ZnMgSrSb2O8 (space group P3)
functional: sX-LDA
remark: doubtful: it includes the strain energy of another functional's geometry
enthalpy of mixing ΔH_mix from the P-3 end members SrMg2Sb2O8 and SrZn2Sb2O8: -0.176 meV/atom